When the (001) surface of Mg2Y in I41/amd (6.9 Å film) is calculated with mBEEF, the N(E) within ~0.2 eV of E_F is 0.705 states/eV per atom.

We ran HSE on a neutral missing Si atom (next to 2 Ge, 1 Si and 1 Sn) in Sn₅Ge₃Si₄ in No. 1 (24-atom cell) and found that its theoretical energy gap between occupied and unoccupied states is 0.000 eV.

We ran r²SCAN on a neutral Ga-on-P antisite defect (site 2 of 5) in In₂Ga₆P₇As in No. 8 (32-atom cell, from the pure elements) (remark: doubtful) and found that its ΔE_f is 2.14 eV.

We ran r2SCAN+SOC on the (001) facet of Hf₅C₄N in No. 87 (9.2 Å film) (remark: doubtful: it includes the strain energy of another functional's geometry) and found that its γ_surf is 1.84 J/m^2.

When Bi-site Ti (7-fold site) in Bi₂OSF₂ in No. 26 (1 in 8) is calculated with r2SCAN+D3(BJ), the total spin moment m_s of the cell is 1 Bohr magnetons and the largest single-site spin moment (m_max) is 0.224 Bohr magnetons.

When Ti₂Ni₂GeSi in No. 160 is calculated with r²SCAN, the a-axis lattice constant is 3.945 Å and the lattice constant c is 19.34 Å.

When BiMnSe₃ in No. 11 is calculated with GGA-PBEsol (remark: without LO-TO splitting), the maximum zone-center phonon frequency (no LO-TO splitting) is 278 cm^-1.

We ran GGA-PBEsol on the (100) facet of Cs₂TeCl₄Br₂ in No. 139 (3.8 Å film) and found that its γ_surf is 0.10 J/m^2.

When O-site Cl (next to 2 In and 1 Ir) in IrInO₄ in No. 14 (1 in 16) is calculated with r²SCAN, the N(E) within ~0.4 eV of E_F is 0.448 states/eV per atom.

We ran r²SCAN on a neutral missing Se atom in NpAsSe in No. 129 (24-atom cell) and found that its N(E) within ~0.4 eV of E_F is 0.684 states/eV per atom, its spin polarization near E_F is 72.19 %, its total spin moment m_s of the cell is 30.86 Bohr magnetons and its largest single-site spin moment (m_max) is 3.820 Bohr magnetons.

We ran WC on Y₃PtPd₂Sn₃ in No. 157 and found that its N(E) within ~0.4 eV of E_F is 0.397 states/eV per atom.

When O-site H (site 5 of 5) in Y₂Si₂O₇ in No. 11 (1 in 28) is calculated with r²SCAN, the theoretical max. energy gap near E_F is 3.497 eV and the theoretical energy gap between occupied and unoccupied states is 1.535 eV.

We ran rMS-RPBEl on Cd₃Y₃Au₂Ag in No. 189 and found that its volume is 22.8 Å³ per atom.

When Zn-site Ag (next to 4 Te) in Zn₃STe₂ in No. 21 (1 in 12) is calculated with r²SCAN, the a-axis lattice constant is 4.197 Å, the unit-cell edge length b is 6.996 Å, the lattice constant c is 9.490 Å, the average distance from the impurity site to the 4 nearest atoms is 2.734 Å and the atomic volume change ΔΩ/Ω_0 is 0.609 %.

We ran HSEsol on the (001) facet of KSmF₄ in No. 62 (7.7 Å film) and found that its net magnetic moment μ is 0.83 Bohr magnetons per atom.

We ran r²SCAN on ScMnRh₂ in No. 225 and found that its a-axis lattice constant is 6.245 Å.

When a neutral missing W atom in WPd₆Zn in No. 123 (32-atom cell) is calculated with HSE, the N(E) within ~0.4 eV of E_F is 0.506 states/eV per atom.

We ran HSE12s on the (10-11) facet of Ta₂Mo₅ in No. 166 (11.4 Å film) and found that its theoretical VBM–CBM gap is 0.00 eV.

We ran BLYP on Nb-site Zr (14-fold site) in Nb₄W₂Mo₃ in No. 164 (1 in 16) (remark: doubtful: it includes the strain energy of another functional's geometry) and found that its energy of substitution is 0.23 eV.

When Si-site As in Sc₂SiS in No. 63 (1 in 8) is calculated with GGA-PBEsol, the energy of substitution is -0.26 eV.

When the (100) facet of CoGe₂ in No. 12 (10.8 Å film) is calculated with r²SCAN, the WF is 4.66 eV.

When La₄SiAs₂Se in No. 10 is calculated with PET-OMat-S (machine-learned potential), the bulk modulus K is 62 GPa.

We ran HSE on Se-site B in Ti₅Se₄ in No. 87 (1 in 12) and found that its N(E) within ~0.4 eV of E_F is 0.561 states/eV per atom.

When a 2D slab of SbSe₂ is calculated with r²SCAN, the a-axis lattice constant is 3.861 Å and the out-of-plane distance between the outermost atoms is 3.304 Å.